DFT results

According to r2SCAN, Rh2Ir7HgSn8Bi2 in R-3m has a mean specific surface energy of the Wulff polyhedron of 0.66 J/m2, a fractional area of the dominant set of symmetry-equivalent faces on the Wulff polyhedron of 60 %, a particle flatness (Wulff model) of 2.91, a particle elongation (Gibbs–Wulff construction) of 1, a sphericity (Wulff construction) of 0.73 and a formation energy of a 5-nanometer particle of -0.083 eV per atom.
According to r2SCAN, BiTa₃O₉ in P2₁/m, no. 11 has a net magnetization of 0.00 μ_B/atom.